Computed values

## lithium aluminum tetrafluoride (LiAlF₄) [P2₁/c, #14]
r2SCAN+rVV10 results
computed band-gap energy: 8.8 eV

## ZnBeGeS4 [I-4]
HSE06 results
computed band-gap energy: 3.5 eV

## Sb₃AsO₆ [P1, #1]
HSE06 results
computed band-gap energy: 4.2 eV

## RbGe₃TaO₉ [P6̄c2, #188]
HSE06 results
computed band-gap energy: 5.6 eV